We ran r2SCAN on an H atom (of a hydroxyl; nearest O at 0.975 and 1.87 Å; its O has Zn at 1.94 Å (which has 4 O), Zn at 2.05 Å (6 O)) at interstitial H (charge -1; as a hydroxyl; nearest metals Zn at 2.2 Å, Zn at 2.5 Å, Ga at 2.7 Å, Ga at 2.8 Å and Ga at 3.0 Å) in amorphous Ga-Zn oxide (Ga:Zn = 1:1) (remark: such values missed their lab check, which had only other elements; a learned potential made the glass; metals trap two of the electrons) and found that its C_Q(²H) is 0.268 MHz and its ηQ is 0.03. When the band of the Co-C stretch of CH bonded to two C and Co (mixed with the motion of the slab's own bonds; one mode per cell) at the reacting site after the step aniline → NHPh* + H* (aniline dissociates at a bond to H) on clean Co(0001) (lateral cell size 0.8 nm²) is calculated with PBEsol (remark: the product may have lower forms), the average length of the stretching bonds is 1.977 Å. We ran TASK on interstitial O near the a-HfO2/a-InGaZn4O7 interface (charge-dependent bonding (+2: 3 Hf + 1 O, -2: 4 Hf), 2.4 Å within a-HfO2 from interface 1) (remark: one site in one model; includes a wider rearrangement of the stack; the defect moves or rebonds away from this site; not converged with the cell's size; the same calculation in HSE06 missed its lab check) and found that its (0/-2) charge transition level above the VBM of amorphous InGaZn4O7 is 1.14 eV. We ran HSE06 on K on Ga's site in beta-Ga2O3 (C2/m) (charge -1, spin 1/2, on the Ga site with 6 O at a mean 2.00 Å, about C1 symmetry) (remark: this charge is never the stable one) and found that its combined contribution of all gallium atoms to the net spin magnetisation is -0.01 electrons, its combined contribution of all potassium atoms to the net spin magnetisation is 0.03 electrons and its combined contribution of all oxygen atoms to the net spin magnetisation is 0.99 electrons. When HCOOH* → HCOO* + H* on Rh(211) at an hfac precoverage of 1.7 nm⁻² (1.78 nm² cell, hfac: hexafluoroacetylacetonate) is calculated with rev-vdW-DF2 (remark: this method missed its lab check on clean surfaces' barriers; the layer has a lower arrangement that the search missed; the search may have missed a lower arrangement of the layer; the clean surface's cell may differ in width), the transition-state energy relative to that on the clean surface, both referenced to the gas phase is 0.05 eV. We ran rev-vdW-DF2 on cyclo[CH(SiH3)CHCHCHCH] on ZrSi2(021) with Si termination (cell axes ordered c < a < b) (remark: this method missed its lab check on binding energies) and found that its harmonic Gibbs free energy of adsorption at 10 Pa and 200 °C is 0.02 eV, its harmonic Gibbs free energy of adsorption at 10 Pa and 300 °C is 0.30 eV and its harmonic Gibbs free energy of adsorption at 10 Pa and 400 °C is 0.58 eV. We ran HSE06 (relaxed in HSE06) on Cl occupying the oxygen site in amorphous 2:3:1 In-Ga-Zn oxide (in place of O that was bonded to Ga at 1.88 and 2.02 Å, Zn at 2.12 Å and In at 2.22 Å, Fermi energy at the conduction band edge, with respect to ½Cl2 and ½O2) (remark: a learned potential made the glass; not checked against measurements; one site in one model; includes a lasting rearrangement of the glass) and found that its formation energy in charge state +1 is 2.33 eV. We ran r2SCAN on a ruthenium-on-aluminum substitution (Ru_Al) in Al1 N1 (charge state -2, 3 unpaired electrons) and found that its distance between Ru and its nearest N neighbour is 2.16 Å, its Ru–N stretching force constant for the nearest N atom is 5.6 eV/Å², its interatomic distance r between Ru and its 2nd–4th closest N atoms is 2.22 Å and its Ru–N stretching force constant for the 2nd to 4th nearest N atoms is 5.2 eV/Å². When Al(N(CH3)2)2 adsorbed on Al/Cu-terminated η2-CuAl(001) (axes b < c < a) is calculated with RPBE//rev-vdW-DF2 (remark: the same calculation in rev-vdW-DF2 missed its lab check), the formation energy relative to Al(s), CH4(g), NH3(g) and H2(g) is 3.20 eV. We ran ωB97M-V//ωB97X-D3(BJ) on the gas-phase protolysis HfCl2I2 + HI → HfClI3 + HCl and found that its transmission coefficient κ (Eckart tunneling, highest TS, 100 °C) is 1.2, its transmission coefficient κ (Eckart tunneling, highest TS, 200 °C) is 1.1, its transmission coefficient κ (Eckart tunneling, highest TS, 300 °C) is 1.1 and its transmission coefficient κ (Eckart tunneling, highest TS, 400 °C) is 1.1. When a bilayer of GaSe-type Ga2SSe (S-Ga-Ga-Se from the bottom) on GaSe in AbbA BccB stacking (stacking order: bottom → top, anions: uppercase, in-plane lattices: strained to match) is calculated with optB86b-vdW (remark: not checked against measurements), the ΔV (top vacuum − bottom vacuum) is 223.0 mV, the ω_shear (rigid layers) is 14.5 1/cm and the interlayer breathing frequency ωLB in the rigid-layer model is 26.0 1/cm. We ran RPBE on r2SCAN+rVV10 geometries on a shorted capacitor of polar (Pca21) HfO2 (001) between Re(0001) electrodes (8 cation planes thick, hcp Re strained to fit the film, abrupt single-domain model, polarization counted from cubic fluorite) (remark: not checked against measurements; the electrode is strained by up to 5.3%) and found that its out-of-plane E-field in the film (negative if depolarizing) is 7.3 MV/cm. When an O atom (bonded to 2 Ga and 1 Zn; 3.59 Å from the defect) at an O vacancy with one H 2.5 Å away (charge -1; as H on metal; the missing O was bonded to 1 In and 2 Zn; the metals nearest to the vacant site are Zn at 1.2 Å, In at 1.9 Å, Zn at 2.8 Å, Ga at 3.1 Å and Ga at 3.4 Å) in a-InGaZnO4 at a low density of 5.24 g/cm³ is calculated with HSE06 on r2SCAN geometries (remark: such values missed their lab check; a learned potential made the glass; metals trap two of the electrons, and in HSE06 such forms are almost never as stable as charge +1), the electric quadrupole coupling constant C_Q of the O-17 nucleus is 5.51 MHz. We ran transition-state theory on r2SCAN+rVV10 on the etch step CH3Cl(g) → CH3 (on 3 W) + Cl (on 3 W) (CH3Cl breaking its C-Cl bond) on WC(0001), W-terminated, no adsorbates (lateral cell area of 0.88 nm²) (remark: not checked against measurements) and found that its log10 of the rate coefficient in s⁻¹ for crossing the activation barrier from the adsorbed state, 25 °C is 9.7, its log10 of the rate coefficient in s⁻¹ for crossing the activation barrier from the adsorbed state, 250 °C is 11.3 and its log10 of the rate coefficient in s⁻¹ for crossing the activation barrier from the adsorbed state, 600 °C is 12.2. We ran r2SCAN on the recoil ejection of Br from the surface of OH-covered amorphous HfO2 (6.7 nm⁻²) whose OH was then replaced by Br at 0.8 nm⁻² (Br recoil perpendicular to and away from the surface, outermost site, 1 Br–Hf surface bond, cell area 1.19 nm², 0 K) (remark: not checked against measurements; a learned potential made the glass) and found that its unrelaxed removal energy of neutral Br (all atoms fixed) is 5.27 eV. When an O atom (bonded to 1 In and 2 Ga; 2.74 Å from the defect) at interstitial H (charge -1; as a hydroxyl; nearest metals Ga at 2.3 Å, Ga at 2.5 Å, In at 2.6 Å, Ga at 2.6 Å and In at 2.9 Å) in amorphous In-Ga oxide (In:Ga = 1:1) is calculated with LAK on r2SCAN geometries (remark: such values missed their lab check; a learned potential made the glass; metals trap two of the electrons, and in HSE06 such forms are almost never as stable as charge +1; includes a lasting rearrangement of the glass), the electric quadrupole coupling constant C_Q of the O-17 nucleus is 5.64 MHz. We ran DD-RSH-CAM on a hydrogen-on-selenium substitution (H_Se) in ordered GeSe0.75S0.25 (No. 2) (chemically ordered alloy, 2i site, 3 Ge neighbors, mean bond length 2.57 Å) (remark: this method missed its lab check) and found that its (+1/-1) defect level above the top of the valence band is 0.63 eV and its (+1/-1) defect level below the bottom of the conduction band is 0.78 eV. We ran r2SCAN ΔSCF on r2SCAN+rVV10 geometries on a C atom (bonded to 2 O and C, and to O of the surface) of intact adsorbed acetic acid on Al2O3(1-102) (α phase, hydroxylated, terminal OH: 4.1 nm⁻², bridging OH: 4.1 nm⁻²) (at a coverage of 0.82/nm²) (remark: not checked against measurements; a bond of the surface opens) and found that its ΔBE(C 1s) vs. C bonded to 2 O and C in AcOH(g) is -0.66 eV, its initial-state contribution to the C 1s core-level shift relative to C bonded to 2 O and C in gas-phase AcOH is 1.17 eV and its final-state contribution to the C 1s core-level shift relative to C bonded to 2 O and C in gas-phase AcOH is -1.83 eV. When a zirconium-on-zinc substitution (Zr_Zn) in ordered ZnSe0.25S0.75 (No. 215) (ordered alloy) is calculated with HSE06, the nearest-neighbour Zr–S distance, charge state +2 is 2.42 Å, the displacement of Zr from the lattice site in charge state +2 is 0.04 Å, the nearest-neighbour Zr–S distance, charge state +1 is 2.47 Å, the displacement of Zr from the lattice site in charge state +1 is 0.10 Å, the nearest-neighbour Zr–S distance, charge state 0 is 2.51 Å and the displacement of Zr from the lattice site in charge state 0 is 0.09 Å. When P-4m2 InAlP2 doped with 6.8×10^20 cm^-3 S on P sites (3.12% substitution) (ordered alloy, periodic dopants in charge state q = 0, undoped lattice parameters from r2SCAN, w/o SOC) is calculated with TASK on r2SCAN geometries (remark: the same calculation in HSE06 missed its lab check; the band edge that is followed isn't the host's outermost in this method), the calculated change in the gap between the host-like VBM and CBM on doping is -0.001 eV. We ran rev-vdW-DF2 on an ordered monolayer of the sulfonic acid C18H38O3S (R-SO3H → RSO3* + ½ H2, R = octadecyl) on clean Ta(110) (areal density 3.72 nm⁻², 2-molecule supercell) (remark: this kind of calculation missed its lab check; such tilts were far too large) and found that its average chain tilt angle with respect to the surface normal is 48 degrees. When an In atom (bonded to 5 O; to 4 O without the defect; 3.18 Å from the defect) at an O vacancy (charge +2; the missing O was bonded to 3 In; nearest metals In at 2.3 Å, In at 2.5 Å, In at 3.2 Å, In at 3.6 Å and In at 3.7 Å) in amorphous In-Zn-O with In:Zn = 5:1 is calculated with LAK on r2SCAN geometries (remark: such values missed their lab check, which had only other elements; a learned potential made the glass; includes a lasting rearrangement of the glass), the C_Q (e²qQ/h) of ¹¹⁵In is -249 MHz. We ran PBEsol on HSE06 geometries on Co on Ti's site in tetragonal SrTiO3 (I4/mcm) (charge -1, spin 2, about C1 symmetry, nucleus: Ti with 6 O at 1.87 to 2.04 Å, 3.88 Å from the atom with the most spin) (remark: the ground state is unsure; some of the distortion may be the host's own) and found that its spin density integrated over the atom's Voronoi cell is 0.013 electrons. We ran RPBE on Zn replacing Ni at the (011) twin boundary in NiSi with the MnP structure (solute coverage of one atom per 0.66 nm²) (remark: not checked against measurements) and found that its Rice-Wang strengthening energy per solute atom (positive = strengthening, negative = embrittling), solute left at its as-cleaved site is -0.46 eV. When an iridium-on-silicon substitution (Ir_Si) in β-Si3N4 (No. 176) (charge 0, spin 1/2, about Cs symmetry, nucleus: Si with 4 N at 1.69 to 1.74 Å, 3.13 Å from the atom with the most spin, mean of 2 alike) is calculated with DD-PBE0 on HSE06 geometries (remark: the isotropic part lacks core polarization), the Si-29 contact hyperfine constant is -26.5 MHz and the anisotropic ²⁹Si hyperfine constant b (A∥ = a + 2b) is -1.92 MHz. We ran transition-state theory on r2SCAN+rVV10 on the reaction O-H* + MgCp2 → O-Mg(C5H5)* + CpH (first ligand exchange) on Ge(100)-(2×1) with each dimer carrying OH on one atom and H on the other, OH always on the same side of the row (1.28 nm² slab cell) (remark: this method missed its lab check on barriers; a higher saddle may lie on the way) and found that its lg(k/s⁻¹), adsorbed state → TS, at 100 °C is 7.1, its lg(k/s⁻¹), adsorbed state → TS, at 200 °C is 7.9, its lg(k/s⁻¹), adsorbed state → TS, at 300 °C is 8.4 and its lg(k/s⁻¹), adsorbed state → TS, at 400 °C is 8.8. We ran RPBE on Co at the coincidence interface of Cu(111) with Al-terminated wurtzite AlN(0001) (one solute atom per 0.72 nm², matched at 13:9 surface cells, rotated by 13.9°, AlN strained by -2.2% and -2.2%) (remark: the same calculation in r2SCAN missed its lab check; an idealized interface, with no sites tried inside the AlN; the host has moments that may be an artifact; the conductor would break within itself first) and found that its Δ(2γ_int) per solute atom in the Rice-Wang model, solute on the Cu fracture surface (negative = embrittling) is 0.09 eV. We ran PBEsol ΔSCF on r2SCAN+rVV10 geometries on an N atom (in C3H8N; bonded to 2 C, and to 2 Mo of the surface) of reacted Hf(NEtMe)4 (split into C9H24HfN3 (on Mo and O) and C3H8N (on Mo)) on Mo(110)-(2×1) with 0.5 ML of O in threefold hollow sites (at a coverage of 0.55/nm²) (remark: not checked against measurements; other products may be lower) and found that its core-level N 1s binding-energy shift (relative to N bonded to 2 C and Hf in gaseous Hf(NEtMe)4, after adding the adsorbate-free surface's work function) is 0.55 eV. We ran RPBE on r2SCAN+rVV10 geometries on a capacitor stack at 0 V (film: wurtzite Al0.75Y0.25N (0001), both electrodes: B-terminated ZrB2 (0001)) (8 cation monolayers, alloy ordered with zigzag chains of the minor cation, misfit taken up by straining the AlB2-type ZrB2, atomically abrupt interfaces, no domain walls) (remark: the same calculation in r2SCAN+rVV10 missed its lab check; the electrode is strained by up to 5.6%; includes any change in the interface's bonding) and found that its change in the interfacial barrier EC − EF on ferroelectric switching (P away from minus toward the electrode) is -0.98 eV. When a near-interface V_Ga at Al2O3/Ga-terminated GaAs(001) (GaAs side of interface 1 (upper cation-terminated (001) face, against Al2O3), 0.1 Å deep, coordinated by 2 As + 3 O) is calculated with HSE06 (remark: one site in one model; this method missed its lab check), the isotropic 75As hyperfine splitting constant of the atom bearing the most spin density, in the 0 charge state is 285.0 MHz. When an O atom (bonded to 3 In and 1 Zn; 3.96 Å from the defect) at interstitial H (charge -1; as a hydroxyl; nearest metals Ga at 2.3 Å, Zn at 2.6 Å, In at 2.7 Å, Ga at 2.7 Å and Ga at 3.0 Å) in In-Ga-Zn oxide (amorphous, 3:2:1 metal atomic ratio) is calculated with r2SCAN (remark: not checked against measurements; a learned potential made the glass; it may ionize in a larger cell; metals trap two of the electrons, and in HSE06 such forms are almost never as stable as charge +1; without the cell's charged background, about 0.2 eV higher per unit of positive charge; with the core hole its sign may differ), the initial-state O 1s binding energy relative to the average for oxygen in the defect-free film is 0.05 eV and the initial-state ΔBE(O 1s) vs. the same atom without the defect is 0.24 eV. We ran ωB97M-V/SMD//B3LYP-D4 on the aqueous cleavage of the Si-C bond of SiF3-CH2SiH3 (a cluster model of SiC or SiCO) by water (helped by NH3) (3 further explicit waters, etchant at 1 mol/L, associative path) (remark: this method missed its lab check; the change with temperature is unreliable) and found that its activation free energy at 80 °C (largest rise from the reactants or any earlier minimum) is 135.4 kJ/mol and its log10 of the reaction rate per bond in 1/s from the Eyring equation at 80 °C with 1 M etchant is -7.2.